Computed values

crystal  system  functional  remark  coverage-induced change in adsorption energy from the clean surface (positive if weaker) [eV]
Co(Me-amd)2 adsorbed on Co/Si-terminated CoSi(100) precovered with 14.1 Si per nm²  1.56 nm² cell, Me-amd: N,N'-dimethylacetamidinate  rev-vdW-DF2  this method missed its lab check on clean surfaces; the surface itself rearranges; the clean surface was searched harder than the layer  0.85
SiHCl<sub>3</sub>/CoSi<sub>2</sub>(111) (Si-terminated) with 3.4 EtCp/nm² preadsorbed  A = 1.49 nm²  RPBE//rev-vdW-DF2  the same calculation in rev-vdW-DF2 missed its lab check on clean surfaces; the layer has a lower arrangement that the search missed; the clean surface's cell may differ in width  0.05
CH<sub>2</sub> adsorbed on the Rh(111) surface with 1.9 preadsorbed EtCp ligands per nm²  A = 1.57 nm²  r²SCAN+rVV10//rev-vdW-DF2  the same calculation in rev-vdW-DF2 missed its lab check on clean surfaces; the slab's lower magnetic state isn't used; the clean surface's cell may differ in width  0.25
N<sub>2</sub>H<sub>4</sub> adsorbed on the Ir(111) surface with 1.9 preadsorbed EtCp ligands per nm²  A = 1.61 nm²  rev-vdW-DF2  this method missed its lab check on clean surfaces; the clean surface's cell may differ in width  0.42